{"formula": "Ti6PtTe2", "sg": "P-62m, No. 189", "xc": "r²SCAN", "energy of formation [eV/atom]": -0.61}
{"formula": "BiInTa2O8", "sg": "P-1, No. 2", "xc": "r²SCAN", "energy of formation [eV/atom]": -2.50}
{"formula": "Y5Se", "sg": "Cm, No. 8", "xc": "r²SCAN", "energy of formation [eV/atom]": -0.55}
{"formula": "Ni6InTe2", "sg": "I4mm, No. 107", "xc": "r²SCAN", "energy of formation [eV/atom]": -0.11}
{"formula": "Y3Ag", "sg": "P4/mmm, No. 123", "xc": "r²SCAN", "energy of formation [eV/atom]": -0.12}
{"formula": "La4S7", "sg": "I-42m", "xc": "r²SCAN", "energy of formation [eV/atom]": -2.24}
{"formula": "Sr5Rh3", "sg": "P6_3/mcm, No. 193", "xc": "r²SCAN", "energy of formation [eV/atom]": -0.13}
{"formula": "BaCu2Ga", "sg": "P6_3/mmc, No. 194", "xc": "r²SCAN", "energy of formation [eV/atom]": -0.25}
{"formula": "KRaCl3", "sg": "R-3", "xc": "r²SCAN+rVV10", "energy of formation [eV/atom]": -2.59}
{"formula": "BaPt2As", "sg": "I-42d, No. 122", "xc": "r²SCAN+rVV10", "energy of formation [eV/atom]": -0.83}
{"formula": "MgCoMn3O8", "sg": "C2/m", "xc": "r²SCAN+U", "energy of formation [eV/atom]": -1.87}
{"formula": "Na2Cr2TiTe6", "sg": "C2/m, No. 12", "xc": "r²SCAN+rVV10", "energy of formation [eV/atom]": -0.74}
{"formula": "Sr5Rh2Bi", "sg": "I4/mcm", "xc": "r²SCAN", "energy of formation [eV/atom]": -0.51}
{"formula": "Zr6IrPd", "sg": "I4/mmm, No. 139", "xc": "r²SCAN", "energy of formation [eV/atom]": -0.43}
{"formula": "Ba2Ru2Ge2C", "sg": "C2/m", "xc": "r²SCAN", "energy of formation [eV/atom]": -0.48}
{"formula": "AcInO3", "sg": "Pnma, No. 62", "xc": "r²SCAN", "energy of formation [eV/atom]": -2.79}
{"formula": "LiTbW2O8", "sg": "P2/c, No. 13", "xc": "r²SCAN", "energy of formation [eV/atom]": -2.75}
{"formula": "BaNiCuAs2", "sg": "I-4m2, No. 119", "xc": "r²SCAN", "energy of formation [eV/atom]": -0.67}
{"formula": "Y2PdPt4Al3", "sg": "P-4m2, No. 115", "xc": "r²SCAN", "energy of formation [eV/atom]": -1.12}
{"formula": "Y2Rh3CuGa4", "sg": "P-4m2", "xc": "r²SCAN", "energy of formation [eV/atom]": -0.74}
{"formula": "K2LaPaS4", "sg": "P2/m", "xc": "r²SCAN+rVV10", "energy of formation [eV/atom]": -1.95}
{"formula": "RhRuO4", "sg": "P2_1/c, No. 14", "xc": "r²SCAN", "energy of formation [eV/atom]": -1.10}
{"formula": "BaCu2Zn2As3", "sg": "Cmcm", "xc": "r²SCAN", "energy of formation [eV/atom]": -0.51}
{"formula": "Ni8PtP2", "sg": "Cm", "xc": "r²SCAN", "energy of formation [eV/atom]": -0.24}
{"formula": "Fe3Ir2", "sg": "C2/m, No. 12", "xc": "r²SCAN", "energy of formation [eV/atom]": -0.09}
{"formula": "LaCu9Sn4", "sg": "I4/mcm, No. 140", "xc": "r²SCAN", "energy of formation [eV/atom]": -0.19}
{"formula": "MnHAsO4·H2O", "sg": "P2_1, No. 4", "xc": "r²SCAN+U+rVV10", "energy of formation [eV/atom]": -1.45}
{"formula": "La4AsP2Se", "sg": "P2/m", "xc": "r²SCAN+rVV10", "energy of formation [eV/atom]": -2.00}
{"formula": "AlPS4 (aluminium thiophosphate)", "sg": "P-42c, No. 112", "xc": "r²SCAN+rVV10", "energy of formation [eV/atom]": -0.69}
{"formula": "Ba2Ag3Au", "sg": "Fmmm, No. 69", "xc": "r²SCAN", "energy of formation [eV/atom]": -0.44}
{"formula": "NbRh2Al3", "sg": "P4/mmm, No. 123", "xc": "r²SCAN", "energy of formation [eV/atom]": -0.89}
{"formula": "CsRe(H3PO4)(HPO4)2", "sg": "P-1, No. 2", "xc": "r²SCAN", "energy of formation [eV/atom]": -1.84}